| crystal | symmetry | system | functional | remark | result |
|---|---|---|---|---|---|
| Al2Ga6S3Se5 | P3m1 | P dopant on a S site (PS) (site 2 of 3), 1 out of 9 | LDA | doubtful | net spin moment of the cell 0.066 μB; largest spin moment on one atom 0.013 μB |
| Hf2Ni2BiSb | C2/m | - | HSE06+D3(BJ) | doubtful: it includes the strain energy of another functional's geometry | energy of mixing from HfNiBi and HfNiSb in the Pmma structure -2.253 meV/atom |
| P3Pd6Y2 | P31m | Hf dopant on an Y site (HfY), 1 out of 6 | PBEsol | - | density of states within about 0.4 eV of the Fermi level 0.434 states/eV per atom |
| TaCoNiSi3 | R3m | As substituting for Si (next to 3 Co and 1 Ni), 1 in 12 | r2SCAN+SOC | - | density of states within about 0.4 eV of the Fermi level 0.326 states/eV per atom |
| Ca2PRh3 | R-3m | Ni dopant on a Rh site (NiRh), 1 out of 12 | r2SCAN | - | density of states within about 0.4 eV of the Fermi level 0.454 states/eV per atom |
| CuF3Tl | I4/mcm | neutral missing Tl atom (VTl), 30-atom cell, chemical potentials of the pure elements | r2SCAN | - | defect formation energy 2.7 eV |
| Cu6Zn5Al | Cmmm | (010) surface, 6.3 Å film | r2SCAN | - | mean distance to the nearest neighbour 2.507 Å; distance between the film's outermost nuclei 4.285 Å; shortest distance between two atoms 2.478 Å |
| Ag2SiTe3 | P21/c | - | WC | - | computed widest gap near the Fermi level 0.368 eV; computed gap between filled and empty levels 0.368 eV |
| CuH3NCl | I213 | neutral Cl vacancy, 48-atom cell | sX-LDA | doubtful | computed widest gap near the Fermi level 1.875 eV |
| Pt2Se3Te | - | neutral Pt vacancy (next to 4 Se and 2 Te) in a sheet, 24-atom cell | LDA | doubtful | work function 5.4 eV |
| tetragonal perovskite KNbO3 | - | Ge dopant on a Nb site (GeNb), 1 out of 8 | HSE06 | - | computed widest gap near the Fermi level 2.793 eV; computed gap between filled and empty levels 0.000 eV; net spin moment of the cell 1 μB; largest spin moment on one atom 0.237 μB |
| CdPb2S4Sn | Pmm2 | neutral missing S atom (VS) (site 2 of 4), 32-atom cell, chemical potentials of the pure elements | PBEsol | - | defect formation energy 2.3 eV |
| CdClO2Sb | P21/m | (010)-oriented surface, 12.0 Å thick film | LDA | - | electron affinity 3.7 eV |
| MnRh3Zn4 | P4/mmm | neutral Mn vacancy, 32-atom cell, from the pure elements | PBEsol | - | defect formation energy 0.3 eV |
| B20 NiSi | P213 | Cd substituting for Si, 1 in 16 | LDA | - | density of states within about 0.4 eV of the Fermi level 0.343 states/eV per atom |
| FeCo2NiB4 | Pm | C substituting for B (site 3 of 4), 1 in 16 | HSE06 | - | density of states within about 0.4 eV of the Fermi level 0.141 states/eV per atom |